Simulation summary

isolated W adatom on Ag(111) under 3% biaxial tensile strain by r²SCAN+rVV10 -> d<sub>TS</sub>(ad–Ag), shortest, lowest-barrier hop 2.69 angstrom, saddle-point height over the outermost atom of the clean surface, lowest-energy hopping path 2.00 angstrom, Bader charge at the saddle point for the most favorable hop 0.24 e, absolute Hirshfeld spin moment of the adatom at the saddle point of the easiest hop 4.28 Bohr magnetons